Formula	Space group	Case	Method	VBM depth below vacuum [eV]
RbSr2TaO5	Immm	(010) surface, 9.4 Å film	HSE03+SOC	5.55
SnGe2SeTe2(010) slab	Cm	slab thickness = 6.3 Å	LAK	4.54